DFT results

When Zr6MoWN12 (Cm) (+1.5% uniaxial strain along [010], other dimensions held) is calculated with DFT-PBEsol, the conduction-band effective mass is 0.90 m0.
We ran WC on VRe2 (Fd-3m) and found that its ΔH_f is 0.2 eV/atom.
When Hf3MoCo2Ge3 (Amm2) is calculated with SevenNet-0 (machine-learned potential) (remark: without LO-TO splitting), the top zone-centre optical mode is 249 cm^-1.
We ran DFT (r2SCAN) on Ag7Ga (Fmmm) and found that its θ_D from elastic constants is 199.5 K.
We ran DFT (r2SCAN) on a sheet of GeScGaTe4 and found that its average nearest-neighbor distance is 2.841 Å, its out-of-plane distance between the outermost atoms is 10.34 Å, its unit-cell edge length a is 4.105 Å and its average nearest-neighbor distance at the 6-coordinate Sc site is 2.943 Å.
We ran DFT (LDA) on ZrAg5 (P4/mmm) and found that its ΔH_f is 0.0 eV/atom.
We ran DFT (r2SCAN) on ScTi2VO6 (R3) (R3 configuration, 62% heteroatomic pairs) and found that its V/N is 11 A^3/atom.
When MgLa2CrO6 (R-3) is calculated with DFT-PBEsol, the V/N is 12 A^3/atom.
We ran rev-vdW-DF2 on W2SeTe3 (Pm) and found that its DOS within ~0.2 eV of E_F is 0.232 states/eV per atom.
When NiBiF5 (C2/c) (spins up-up-down-down) is calculated with LDA+U, the maximum local spin moment is 1.706 μ_B and the magnetic energy difference E − E(FM start) is -8.014 meV per Ni atom.
When CaPAsO6 (P312) (lattice parameters set to CaSbAsO6 values) is calculated with hybrid DFT (HSE06), the average nearest-neighbor distance is 1.873 Å and the average nearest-neighbor distance at the 6-coordinate P site is 1.775 Å.
We ran DFT-PBEsol on MgCrCo2B4 (Pmmm) and found that its θ_D from elastic constants is 729.1 K.
When sulfur dioxide (SO2) (Aea2) (-0.8% axial strain in the [100] direction) is calculated with HSE06+D3, the calculated bandgap energy is 4.5 eV.
When Ba6Re2N6O (R-3) is calculated with SOGGA, the net spin moment is 0.0 μB/atom.
We ran DFT (r2SCAN) on Na2HgMnCl6 (R3) (spins alternating (0001) planes) and found that its calculated bandgap energy is 1.9 eV.
We ran HSE06+D3(BJ) on PtTa2Te6 (C2/m) (at 2 GPa) and found that its DOS within ~0.2 eV of E_F is 0.287 states/eV per atom.